DFT results

GaGe2SbTe5 in P3m1 | rVV10 | volumetric mass density 6.007 g cm⁻³ | nearest-neighbor distance averaged over all atoms 2.967 angstrom | lattice parameter a 4.276 angstrom | c lattice constant 17.02 angstrom | average distance from the Ga site to its 6 nearest neighbors 3.006 angstrom
LaNbO4 (lanthanum orthoniobate) in P-4m2 | SCAN (remark: doubtful: it includes the strain energy of another functional's geometry) | E_form -3.1 eV atom⁻¹
GeSb2Se4 in R-3m | DFT-LDA (remark: doubtful) | electronic density of states near the Fermi level (within about 0.2 eV) 0.299 states/eV per atom
TiFeO4 in C222, -0.75% [110] uniaxial strain | DFT (PBEsol) | electronic density of states near the Fermi level (within about 0.4 eV) 0.406 states/eV per atom | max. atomic spin moment ms 2.069 μ_B | total energy per atom referenced to zero strain 0.299 meV per atom | uniaxial normal stress (compression negative) -1.054 GPa
MoSeTe in P-6m2, +1% biaxial strain in the (0001) plane | HSE06@PBE | calculated direct band gap 1.033 eV
MnNiP2S6 in C2, biaxial ε∥ = -3.6%, (001) plane | PBE0 | net spin moment 0.3 μB/atom
LaYSe3 in P3m1 | MACE-MPA-0 (machine-learned potential) | volume per atom 29 Å^3/atom
Na3HF2 in C2/m | rev-vdW-DF2 | calculated bandgap energy 4.2 eV